Calculated properties

Compound & Case & Functional & Remark & Stable charge across the gap of amorphous InGaZnO4 [e] \\
\hline
oxygen vacancy near the a-HfO2/a-InGaZnO4 interface & 1.1 Å into the amorphous HfO2 from interface 1 & HISS & one site in one model; shallow levels aren't counted; a nearby site is lower; a lower state of another sort isn't counted; a lower structure may be missing & 2 \\
an O vacancy with added 2 F near the interface of amorphous Al2O3 on amorphous InGaZnO4 & 5.1 Å into the amorphous Al2O3 from interface 1 & HSE06 & one site in one model; shallow levels aren't counted & 0.00 \\
Mg on Ga's site with added H near the interface of amorphous SiO2 on amorphous InGaZnO4 (model 2) & 3.9 Å into the amorphous InGaZnO4 from interface 1 & TASK & one site in one model; shallow levels aren't counted & 0.00 \\